First-principles data

reaction Al(Me-amd)(CH3)* → Al(CH3)* + Me-amd* on Ru(10-11), Me-amd: N,N'-dimethylacetamidinate / RPBE//rev-vdW-DF2 (remark: this method puts whole depositions too far uphill) / reaction energy at infinite separation of the adsorbed species: -0.36 eV
bare Mo(110), reaction [C5H13O2Si]* + Mo(PhEt)2 → [C5H13O2Si]Mo(PhEt)* + PhEt (Mo(PhEt)2 = bis(ethylbenzene)molybdenum) at a full inhibitor layer of trimethoxy(propyl)silane (bound by Si(nPr)(OMe)3 → SiC5H13O2* + CH2O* + ½ H2; 2.0 per nm²), 1.54 nm² cell / r²SCAN+rVV10 (remark: not checked against measurements) / ΔE_r for non-interacting reactants going to non-interacting products: 0.81 eV
step in which adsorbed AlH3 and adsorbed CoCl2 react to give adsorbed AlH3Cl and adsorbed CoCl on Al/Co-terminated CoAl(110) / RPBE//rev-vdW-DF2 (remark: this method puts whole depositions too far uphill; the program warned about an electronic state) / reaction energy at infinite separation of the adsorbed species: -0.79 eV
amorphous SiO2 film surface with an areal OH density of 4.1/nm², reaction [C2H3O2]* + WF6 → F* + [C2H3O2]WF5 at a full inhibitor layer of acetic acid (bound by AcOH + OH* → C2H3O2* + H2O; 3.4 per nm²), less one molecule per cell,, lateral cell area: 1.45 nm² / r²SCAN+rVV10 (remark: not checked against measurements; one patch of a glass that a learned potential made; the slab has a lower form) / ΔE, separated reactants → adsorbed products: -1.03 eV / ΔE_r for non-interacting reactants going to non-interacting products: -0.07 eV
clean (111) facet of Cu, reaction [I]* + Ru(EtCp)2 → EtCp* + [I]Ru(EtCp) (Ru(EtCp)2 = bis(ethylcyclopentadienyl)ruthenium) at a full inhibitor layer of iodoethane (bound by EtI → C2H5* + I*; 2.7 per nm²), less one molecule per cell,, lateral cell area: 1.48 nm² / optB88-vdW//r²SCAN+rVV10 (remark: not checked against measurements) / ΔE_r for non-interacting reactants going to non-interacting products: 2.43 eV
H-terminated Si(110) except at the reaction site, reaction GeH3* + H* → GeH2* + H2(g) (elimination from an adsorbed fragment; the group's H leaves with the other site's H) at two bonded surface atoms (Ge-GeH3 and Ge-H), 1.25 nm² slab cell / HSE06-D3(BJ)//r²SCAN+rVV10 with a CCSD(T) cluster correction (remark: not checked against measurements; the path's product lies well above the lowest) / energy change of reaction, final state = separated products: 2.05 eV / pre-desorption reaction energy (to adsorbed products): 1.98 eV / product desorption energy: 0.07 eV
Ti(HI)(NH)I2(ads) → Ti(NH)I2(ads) + HI(ads) on mixed-terminated (N/Ti) TiN(100) / RPBE//rev-vdW-DF2 (remark: this method puts whole depositions too far uphill) / reaction energy at infinite separation of the adsorbed species: -0.18 eV
hydrogen loss from adsorbed CH3C (CH3C* → CH2C* + H*) on the Mo/Si-terminated (110) slab of tetragonal MoSi2 / optB88-vdW//rev-vdW-DF2 (remark: not checked against measurements) / reaction energy at infinite separation of the adsorbed species: 0.34 eV
Si(001)-(2×1)-H surface with SB steps (rebonded), reaction BH3(g) + H* → BH2* + H2(g) (exchange with a surface group; the two bonds swap partners) at a surface Si atom that is rebonded to a step, 4.73 nm² slab cell / ωB97M-V//r²SCAN+rVV10 with a CCSD(T) cluster correction (remark: not checked against measurements; other bonds change too) / energy change on going from the separated reactants to the separated products: -0.54 eV / ΔE_rxn from the separated reactants to the adsorbed products, prior to desorption: -0.59 eV / product desorption energy: 0.06 eV
bare W(110), reaction HfCl4 → HfCl3* + Cl* at a full inhibitor layer of ethanethiol (bound by EtSH → C2H5S* + ½ H2; 6.1 per nm²), 1.48 nm² cell / rev-vdW-DF2//r²SCAN+rVV10 (remark: not checked against measurements; a product has no bond to the surface, and might desorb; other bonds change too; the inhibitors move aside, over an unknown barrier) / ΔE, separated reactants → adsorbed products: -0.86 eV
elementary step cyclo[CCH2CH2CCHCH2CH2CH]* → cyclo[CCCH2CH2CCHCH2CH2]* + H* on the Ir(211) surface / RPBE//rev-vdW-DF2 (remark: not checked against measurements) / reaction energy at infinite separation of the adsorbed species: -0.87 eV
amorphous Al2O3 film surface with an areal OH density of 7.2/nm², reaction [C6H5S]* + Mo(CO)6 → [C6H5S]Mo(CO)5* + CO at a full inhibitor layer of benzenethiol (bound by PhSH + OH* → C6H5S* + H2O; 2.7 per nm²), lateral cell area: 1.11 nm² / rev-vdW-DF2//r²SCAN+rVV10 (remark: not checked against measurements; one patch of a glass that a learned potential made; the slab has a lower form) / ΔE, separated reactants → adsorbed products: -0.07 eV / ΔE_r for non-interacting reactants going to non-interacting products: 0.10 eV